Computed values

revPBE gives cubic Ni2AgSn (F-43m) a calculated band gap of 0.00 eV.